Calculated properties

- RhAl (Pm-3m, cubic), magnesium diffusion by exchange with a vacancy, occupying the Rh lattice site, associated with a missing Rh atom: r²SCAN Bader charge of Mg (in the lowest state) 1.59 e, magnetic moment of Mg (in the lowest state) 0 μB, relaxation volume (in the lowest state) 1.3 Å³, shortest Mg-Al distance (in the lowest state) 2.66 Å, shortest Mg-Rh distance (in the lowest state) 2.93 Å
- MgO, platinum dopant on a magnesium site, charge -2, atom: Mg with 4 O at 1.98 to 2.17 Å and 1 Pt at 2.34 Å, 2.3 Å from the defect: r²SCAN Bader charge of Mg (ground state) 1.62 e, change in the Bader charge of Mg (from the perfect crystal) -0.05 e
- monoclinic ZrO2, complex formed by an oxygen vacancy and a magnesium dopant on a zirconium site, charge -2, on the O site with 4 Zr at 2.15 to 2.27 Å, atom: Mg with 6 O at 2.02 to 2.43 Å, part of the defect: r²SCAN (remark: the vacancy's electrons may be shared out unevenly) Bader charge of Mg (ground state) 1.70 e
- β-Si3N4 (P63/m, hexagonal), complex formed by a magnesium dopant on a silicon site and a hafnium dopant on a silicon site, charge 0, atom: Mg with 4 N at 1.92 to 2.13 Å, part of the defect: r²SCAN Bader charge of Mg (ground state) 1.62 e